Calculated properties

Calculations on a surface O atom (bonded to Ga, and to C of the adsorbate; 0.1 Å below the adsorbate-free surface's top heavy atom) beside reacted hexafluorobutadiene (split into F (on Ga) and C4F5 (on Ga and O)) on adsorbate-free β-Ga2O3(010) (at a coverage of 0.73/nm²) with PBEsol ΔSCF on r2SCAN+rVV10 geometries (remark: its lab check passed, but had no case like this; the surface is metastable, as it has a lower form; other products may be lower) yield a BE(O 1s) relative to E_vac of the surface prior to adsorption (single-line experimental calibration) of 538.55 eV and an O 1s BE shift from the substrate signal of 2.13 eV.
Calculations on the reaction GeH2* → GeH* + H* (decomposition of an adsorbed fragment; the group's H moves to a surface Si atom that is two bonds from its site) bridging the two atoms of one dimer (Si and Si) on otherwise clean Si0.5Ge0.5(001)-2×1, strained to the lattice of Si (−2.0%) (2.36 nm² cell) with r2SCAN+rVV10 (remark: not checked against measurements; one random arrangement of the alloy; the path was followed in a higher electronic state) yield a ΔE_rxn of -0.36 eV.
With r²SCAN, we obtain for InSb (F-43m) at a substitutional Ge doping level of 2.3×10²⁰ cm⁻³ (In-site dopant fraction x = 1.56%) (periodically repeated neutral impurity, at the pure host's r2SCAN+rVV10 lattice constants, SOC not included) (remark: not checked against measurements; its carriers are neither clearly free nor bound) a shift of the valence band maximum on doping, referenced to the host atomic cores of -0.015 eV, a band-unfolding weight of the VBM state of 99 % and a Ge contribution to the valence band maximum of 0.1 %.
Calculations on a Zn atom (bonded to 4 O; 2.32 Å from the defect) at interstitial H (charge +1; as a hydroxyl; nearest metals Zn at 2.3 Å, Ga at 2.4 Å, Ga at 2.9 Å, Zn at 3.0 Å and Ga at 3.1 Å) in a-Ga-Zn-O (cation ratio Ga:Zn = 2:1) with HSE06 on r2SCAN geometries (remark: such values missed their lab check; a learned potential made the glass; includes a lasting rearrangement of the glass) yield a ⁶⁷Zn quadrupole coupling C_Q (eQV_zz/h) of 10.6 MHz.
With HSE06 ΔSCF on r2SCAN+rVV10 geometries, we obtain for a surface Zn atom (bonded to 3 O, and to Cl of the adsorbate; 1.3 Å below the adsorbate-free surface's top heavy atom) beside reacted Si2Cl6 (split into Cl5Si2 (on O) and Cl (on Zn)) on hydroxylated wurtzite ZnO(0001), with 5.6 bridging OH per nm² (coverage 0.92 per nm²) (remark: its lab check passed, but had no case like this; the slab has an unscreened polarization field; the slab's own field lowers the top's lines by roughly 0.2 eV against the substrate's; its calibration, in a metal, may not carry over; other products may be lower) a BE(Zn 2p3/2) relative to E_vac of the surface prior to adsorption (single-line experimental calibration) of 1024.45 eV.
With LAK on r2SCAN geometries, we obtain for an O atom (bonded to 1 Ga and 2 Zn; 3.72 Å from the defect) at interstitial H (charge +1; as a hydroxyl; nearest metals Ga at 2.4 Å, Ga at 2.5 Å, Zn at 2.8 Å, Zn at 2.8 Å and Ga at 3.0 Å) in amorphous Ga-Zn oxide (Ga:Zn = 1:1) (remark: such values missed their lab check; a learned potential made the glass) a ¹⁷O C_Q of 4.76 MHz.
With ωB97M-V/C-PCM//B3LYP-D4, we obtain for the aqueous oxidation of the Si-H bond of Si(OH)-H on an edge of a ten-atom cage cut from silicon and capped with H, as on a (100) face (a cluster model of silicon) by peracetic acid with HF (+3 explicit H2O, [etchant] = 1 mol/L, preassociated, alternative to the lowest path, single-step oxidation) (remark: this method missed its lab check; probably too high, as this functional overestimates saddles with a long O-O bond) a Gibbs free energy barrier at 25 °C (largest rise from the reactants or any preceding minimum) of 128.9 kJ mol⁻¹.
With RPBE, we obtain for ZnS (zinc(II) sulfide) [F-43m, No. 216] (under uniaxial tension along [100], all other stress components relaxed) a tensile Cauchy stress σ at a strain of 15% of 9.86 GPa, a tensile Cauchy stress σ at a strain of 17.5% of 11.6 GPa, a tensile Cauchy stress σ at a strain of 20% of 13.4 GPa, a tensile Cauchy stress σ at a strain of 22.5% of 15.1 GPa, a tensile Cauchy stress σ at a strain of 25% of 16.8 GPa and a tensile Cauchy stress σ at a strain of 27.5% of 18.3 GPa.
With optB88-vdW//rev-vdW-DF2, we obtain for the reaction SiH3CH3* → CH3* + SiH3* on Co/Si-terminated CoSi(100) precovered with 8.5 Cl per nm² (1.17 nm² cell) (remark: not checked against measurements; the surface itself rearranges) a ΔEr (each adsorbed species calculated separately) of 1.55 eV.
With r²SCAN, we obtain for the recoil ejection of AlCl from the surface of surface obtained by adding 14.5 Cl atoms per nm² to bare Al(111) (kick along the outward normal to the group fragment of 1 Al and 1 Cl as a whole with ligands that it shared with its neighbours, which has 8 Al-Al and 1 Cl-Al bonds to the surface and whose Al lies 5.68 Å below the highest atom, 0.83 nm² cell at 0 K) (remark: this method missed its lab check on differences between elements' cohesive energies) a frozen-atom removal energy (to take neutral fragment of 1 Al and 1 Cl far away with every atom frozen) of 4.96 eV.
With ωB97M-V//ωB97X-D3(BJ), we obtain for the reactant adduct in the vapor-phase ligand-exchange step WH2(O)Cl2 + BH3 → WH3(O)Cl + BH2Cl (singlet spin state) (remark: not checked against measurements) a ΔH_298 with respect to the isolated reactants of -79.9 kJ mol⁻¹.
Calculations on an O atom (bonded to 2 In and 2 Zn; 3.02 Å from the defect) at an O vacancy with one H 2.9 Å away (charge -1; as H on metal; the missing O was bonded to 2 Ga and 1 Zn; the metals nearest to the vacant site are In at 2.1 Å, In at 2.1 Å, Zn at 2.2 Å, Zn at 3.3 Å and Ga at 3.4 Å) in amorphous In-Ga-Zn oxide (In:Ga:Zn = 2:1:2) with r²SCAN (remark: not checked against measurements; a learned potential made the glass; it may ionize in a larger cell; metals trap two of the electrons, and in HSE06 such forms are almost never as stable as charge +1; includes a lasting rearrangement of the glass; without the cell's charged background, about 0.2 eV higher per unit of positive charge; with the core hole its sign may differ) yield an initial-state ΔBE(O 1s) vs. the O mean in the defect-free film of -0.21 eV and a ΔEB(O 1s, initial state) with respect to the same site in the defect-free cell of 0.05 eV.
Calculations on a Ga atom (bonded to 5 O at 1.87 to 2.00 Å) in amorphous In-Ga oxide (In:Ga = 3:1) (defect-free, quenched sample 8) with HSE06 on r2SCAN geometries (remark: such values missed their lab check; a learned potential made the glass) yield a nuclear quadrupole coupling constant C_Q of ⁷¹Ga of 23.7 MHz.
Calculations on Si(OH)2F-NHSiH3 + HO2⁻ (O-O intact) in aqueous solution, Si-N bond cleavage (silicon nitride cluster model) (3 extra explicit H2O, [etchant] = 1 M, associative pathway) with ωB97M-V/C-PCM//B3LYP-D4 (remark: this method missed its lab check; the change with temperature is unreliable; ωB97M-V's Si-N barriers are far below those from measured etch rates) yield a log10 of the Eyring rate constant per bond (s⁻¹) at 80 °C and 1 M etchant of 7.5.
With optB88-vdW//rev-vdW-DF2, we obtain for the surface reaction cyclo[CH(SiCl3)CHCHCHCH]* → cyclo[CH(SiCl2)CHCHCHCH]* + Cl* over the Si-terminated (210) facet of HfSi (axes b < c < a) (remark: the same calculation in rev-vdW-DF2 missed its lab check) a forward activation barrier from the adsorbed reactant of 0.43 eV and an ETS − E(gas-phase reactant) of -0.83 eV.
Calculations on the gas-phase oxygen transfer Rh(Me-amd)(CO)2 + N2O → RhO(Me-amd)(CO)2 + N2 (Me-amd: N,N'-dimethylacetamidinate) with transition-state theory with Eckart tunneling on PBE0-D3(BJ)//ωB97X-D3(BJ) (remark: the same calculation in ωB97M-V missed its lab check on rates; part of the path wasn't followed, so the barrier may be higher; a far lower saddle may exist) yield a log10 k at 100 °C (high-pressure limit, k in cm³ molecule⁻¹ s⁻¹) of -40.0, a log10 k at 200 °C (high-pressure limit, k in cm³ molecule⁻¹ s⁻¹) of -34.3, a log10 k at 300 °C (high-pressure limit, k in cm³ molecule⁻¹ s⁻¹) of -30.5 and a log10 k at 400 °C (high-pressure limit, k in cm³ molecule⁻¹ s⁻¹) of -27.8.